When a Zn atom (bonded to 4 O; 3.30 Å from the defect) at interstitial H (charge -1; as H on metal; nearest metals Zn at 1.6 Å, Zn at 1.9 Å, Zn at 2.1 Å, Zn at 3.0 Å and Zn at 3.1 Å) in amorphous In-Zn-O with In:Zn = 1:5 is calculated with LAK on r2SCAN geometries (remark: such values missed their lab check; a learned potential made the glass; usually not the lowest form at this charge), the C_Q (e²qQ/h) of ⁶⁷Zn is -21.7 MHz. We ran HSE06 on r2SCAN geometries on a Zn atom (bonded to 3 O and 1 H; to 3 O without the defect; 1.68 Å from the defect) at two interstitial H from a split H2 (charge 0; as one H on metal and a hydroxyl; the metals nearest to either H are Zn at 1.7 Å, Zn at 1.7 Å, Zn at 2.3 Å, Ga at 2.4 Å and Ga at 2.6 Å) in low-density amorphous InGaZnO₄ (5.53 g/cm³) (remark: such values missed their lab check; a learned potential made the glass) and found that its C_Q (e²qQ/h) of ⁶⁷Zn is -10.7 MHz. We ran HSE06 on r2SCAN geometries on a Zn atom (bonded to 5 O; to 4 O without the defect; 3.59 Å from the defect) at interstitial H (charge -1; as a hydroxyl; nearest metals Zn at 2.4 Å, Ga at 2.5 Å, Ga at 2.6 Å, Zn at 2.7 Å and Ga at 3.0 Å) in amorphous Ga-Zn-O with Ga:Zn = 1:1 (remark: such values missed their lab check; a learned potential made the glass; metals trap two of the electrons; includes a lasting rearrangement of the glass) and found that its C_Q (e²qQ/h) of ⁶⁷Zn is 29.1 MHz. When a Zn atom (bonded to 4 O; 3.24 Å from the defect) at interstitial H (charge -1; as a hydroxyl; nearest metals Ga at 2.5 Å, Ga at 2.8 Å, Ga at 2.8 Å, Ga at 2.8 Å and Zn at 3.2 Å) in amorphous Ga-Zn-O with Ga:Zn = 5:1 is calculated with HSE06 on r2SCAN geometries (remark: such values missed their lab check; a learned potential made the glass; metals trap two of the electrons), the C_Q (e²qQ/h) of ⁶⁷Zn is 25.3 MHz. We ran LAK on r2SCAN geometries on a Zn atom (bonded to 4 O at 1.96 to 2.02 Å) in amorphous In-Ga-Zn-O (In:Ga:Zn = 1:3:6) (sample 8, generated by quenching, no defect introduced) (remark: such values missed their lab check; a learned potential made the glass) and found that its C_Q (e²qQ/h) of ⁶⁷Zn is 33.9 MHz. When a Zn atom (bonded to 4 O; 3.63 Å from the defect) at an O vacancy holding one H (charge +1; as H on metal; the missing O was bonded to 2 In and 2 Zn; nearest metals Zn at 1.9 Å, In at 2.1 Å, In at 2.2 Å, Zn at 2.7 Å and Zn at 3.4 Å) in amorphous In-Zn-O with In:Zn = 1:2 is calculated with r²SCAN (remark: such values missed their lab check; a learned potential made the glass; includes a lasting rearrangement of the glass), the C_Q (e²qQ/h) of ⁶⁷Zn is 12.9 MHz and the EFG asymmetry parameter η is 0.77. We ran LAK on r2SCAN geometries on a Zn atom (bonded to 5 O; 3.99 Å from the defect) at an O vacancy (charge 0; the missing O was bonded to 1 Ga and 2 Zn; nearest metals Zn at 1.6 Å, Zn at 1.6 Å, Ga at 2.4 Å, Zn at 2.7 Å and Zn at 2.8 Å) in amorphous Ga-Zn-O with Ga:Zn = 1:5 (remark: such values missed their lab check; a learned potential made the glass) and found that its C_Q (e²qQ/h) of ⁶⁷Zn is -23.1 MHz. We ran LAK on r2SCAN geometries on a Zn atom (bonded to 5 O; to 4 O without the defect; 2.54 Å from the defect) at an O vacancy holding two H (charge +2; as one H on metal and a hydroxyl; the missing O was bonded to 3 In and 1 Zn; nearest metals Zn at 1.7 Å, In at 2.0 Å, In at 2.6 Å, In at 3.0 Å and In at 3.6 Å) in amorphous In-Zn-O with In:Zn = 1:3 (remark: such values missed their lab check; a learned potential made the glass) and found that its C_Q (e²qQ/h) of ⁶⁷Zn is -29.8 MHz.